Within r2SCAN+SOC, the Sr_Th defect in cubic Pt2Th in Fd-3m, #227 (1 in 8) is found to have a DOS within ~0.4 eV of E_F of 0.619 states/eV per atom.

A sheet of SnPtS4 in P2/m (2 layers) was studied in HSE06@PBE, where its computed band gap equals 2.1 eV.

The neutral v_P defect in tetragonal Al2PSb in P-4m2, #115 (32-atom cell) was studied in revPBE+D3(BJ) (remark: doubtful), where its M_tot per cell equals 0.235 Bohr magnetons and its largest single-site spin moment (m_max) equals 0.023 Bohr magnetons.

A 2D slab of monoclinic CdMgCl4 in C2/m, #12 (2 layers) was studied in SevenNet-l3i5+D3(BJ) (machine-learned potential), where its energy of cleavage equals 0.2 J m-2.

orthorhombic TiHfSi4(010) in Amm2, #38 (3.6 Å film) was studied in r²SCAN, where its DOS within ~0.2 eV of E_F equals 0.754 states/eV per atom.

cubic Ru2CrSi(110) in Fm-3m, #225 (8.3 Å film) was studied in GGA-PBEsol (remark: not the ground state), where its work function φ equals 4.8 eV.

Within LDA, monoclinic SnGeSe2S2 in P2/m, #10 is found to have an enthalpy of formation of -0.4 eV per atom.

Within GGA-PBEsol, Pt substituting for Ni (8-fold site) in CaCu5-type LaNi5 in P6/mmm (1 in 30) is found to have a lattice parameter a of 4.930 Å, a c of 3.933 Å, an average of the 8 shortest interatomic distances from the doping site of 2.528 Å and a volume change per atom of 1.163 %.